Calculated properties

* Ta4Zr4C7 (I4/mmm, No. 139): r²SCAN G-modulus 177 GPa, elastic modulus 432 GPa
* Zr2KAsN2 (P-3m1, No. 164): r²SCAN G-modulus 62 GPa, elastic modulus 155 GPa
* V2MnTl3KTeO12 (P1, No. 1): r2SCAN+rVV10 G-modulus 16 GPa, elastic modulus 42 GPa
* PtCo3N (P63/mmc, No. 194): r²SCAN G-modulus 63 GPa, elastic modulus 173 GPa
* Sm(HSeO3)(SeO3)·2H2O (P212121, No. 19): r2SCAN+rVV10 G-modulus 15 GPa, elastic modulus 41 GPa
* AlPtTa (Imma, No. 74): r²SCAN G-modulus 131 GPa, elastic modulus 331 GPa
* WScN (P4/nmm, No. 129): r²SCAN G-modulus 133 GPa, elastic modulus 336 GPa
* PbGe2O6 (P-31m, No. 162): r2SCAN+rVV10 G-modulus 100 GPa, elastic modulus 256 GPa
* AlZr6KSi9Te2 (P-4m2, No. 115): r2SCAN+rVV10 G-modulus 64 GPa, elastic modulus 157 GPa
* Pd2Rh3Nb (P-3m1, No. 164): r²SCAN G-modulus 104 GPa, elastic modulus 273 GPa
* CuAg2PO4 (P1, No. 1): r²SCAN G-modulus 22 GPa, elastic modulus 60 GPa
* TiCoNaO4 (P-1, No. 2): r²SCAN G-modulus 40 GPa, elastic modulus 104 GPa
* Zr2LaCN2 (P-3m1, No. 164): r²SCAN G-modulus 135 GPa, elastic modulus 332 GPa
* K2TiCl4 (C2/c): r2SCAN+U G-modulus 7 GPa, elastic modulus 18 GPa
* Al2InP3 (Cmc21, No. 36): r2SCAN+rVV10 G-modulus 44 GPa, elastic modulus 112 GPa
* KGdSiO4 (Pnma): r²SCAN G-modulus 46 GPa, elastic modulus 119 GPa